{"formula": "Nb2AuC", "sg": "R3m", "xc": "r2SCAN", "ΔE_f [eV per atom]": -0.47}
{"formula": "InGa₃Se₄", "sg": "Cm, #8", "case": "two-dimensional structure, layer count 1", "xc": "rVV10", "ΔE_f [eV per atom]": -0.46}
{"formula": "Pd₂₀Ag₃Au", "sg": "I4/mmm, #139", "xc": "r2SCAN", "ΔE_f [eV per atom]": -0.02}
{"formula": "YNi₄GaAl₂", "sg": "R3̄m, #166", "xc": "SevenNet-l3i5 (machine-learned potential)", "ΔE_f [eV per atom]": -0.55}